Calculated properties

At the DFT-r2SCAN level, Sc$_2$Hf$_4$Ta$_2$C$_7$ (space group R$\bar{3}$m) shows a volume per atom of 12.9 A^3/atom. At the r²SCAN+rVV10 level, Na3Cd2TaO6 (space group C2/m) shows a volume per atom of 12.3 A^3/atom. According to DFT-r2SCAN, Ag2AuF (space group R3m) has a volume per atom of 15.5 A^3/atom. At the DFT-r2SCAN level, KPbBiTeO$_6$ (space group R$\bar{3}$) shows a volume per atom of 17.1 A^3/atom. According to r²SCAN+rVV10, Li$_2$V$_7$Si$_4$S$_{16}$ (space group P1) has a volume per atom of 18.1 A^3/atom. According to r²SCAN+rVV10, CsLa2PS2 (space group P-3m1) has a volume per atom of 30.8 A^3/atom. According to DFT-r2SCAN, CrGe$_2$ (space group I4/mcm) has a volume per atom of 15.6 A^3/atom. At the DFT-r2SCAN level, Ta$_5$Si$_4$ (space group Pnma) (treated as non-magnetic) shows a volume per atom of 15.5 A^3/atom. At the HSEsol level, Mg$_{11}$InSe$_8$S$_4$ (space group P1) (treated as non-magnetic) shows a volume per atom of 25.0 A^3/atom. At the DFT-PBEsol level, Rb$_3$Lu$_2$Sc$_7$Te$_{12}$ (space group C2/m) shows a volume per atom of 29.2 A^3/atom. At the DFT-r2SCAN level, Ba$_4$ZrSe$_6$ (space group R$\bar{3}$c) shows a volume per atom of 32.2 A^3/atom. According to DFT-r2SCAN, Co$_2$AlSi$_3$ (space group Pn$\bar{3}$m) has a volume per atom of 13.0 A^3/atom. According to DFT-r2SCAN, BaZr$_6$Ta$_2$Sb$_4$S$_{24}$ (space group P$\bar{3}$1m) has a volume per atom of 29.6 A^3/atom. According to r²SCAN+rVV10, pyrochlore yttrium zirconate has a volume per atom of 13.0 A^3/atom. According to DFT-r2SCAN, TaWC$_2$ (space group P6$_3$/mmc) has a volume per atom of 11.0 A^3/atom. According to DFT-r2SCAN, LaNiSn (space group Pnma) has a volume per atom of 22.4 A^3/atom. According to HSE06+D3, PdPt17S36 (space group P2/m) has a volume per atom of 17.1 A^3/atom. According to DFT-r2SCAN, HfMnAs$_2$ (space group P3m1) has a volume per atom of 22.0 A^3/atom. At the DFT-r2SCAN level, iron palladium (space group C2/m) shows a volume per atom of 13.7 A^3/atom. According to DFT-r2SCAN, Ni$_3$GaSn$_2$ (space group P6/mmm) has a volume per atom of 16.1 A^3/atom. According to DFT-r2SCAN, Cu$_3$GaAl$_8$O$_{15}$ (space group P1) has a volume per atom of 9.7 A^3/atom. According to DFT-r2SCAN, SrB$_2$O$_3$F$_2$ (space group P2$_1$) has a volume per atom of 9.9 A^3/atom. According to DFT-r2SCAN, Mg$_5$Ta$_4$O$_{15}$ (space group P1) has a volume per atom of 10.9 A^3/atom. According to DFT-r2SCAN, Dy$_5$Mo(BO$_3$)$_6$ (space group P$\bar{1}$) has a volume per atom of 11.5 A^3/atom. According to r²SCAN+U, GeMoO$_4$ (space group P2$_1$2$_1$2) has a volume per atom of 10.3 A^3/atom. According to DFT-r2SCAN, Zr3InC2Sb (space group R3m) has a volume per atom of 17.8 A^3/atom. According to DFT-HSE06, Ca7Cu8ZnO16 (space group Pmm2) has a volume per atom of 12.1 A^3/atom. According to DFT-r2SCAN, CaLaCu$_3$Si (space group Cmmm) has a volume per atom of 20.7 A^3/atom. At the DFT-r2SCAN level, CaBeO2 (space group P3121) shows a volume per atom of 10.5 A^3/atom. At the DFT-r2SCAN level, KBiO(SO$_4$) (space group I$\bar{4}$) shows a volume per atom of 20.2 A^3/atom. According to DFT-r2SCAN, KEr$_2$CuS$_4$ (space group Cmcm) has a volume per atom of 22.1 A^3/atom. At the r²SCAN+rVV10 level, Cs$_3$Mg$_2$ZnAs$_3$ (space group C2/m) shows a volume per atom of 29.2 A^3/atom.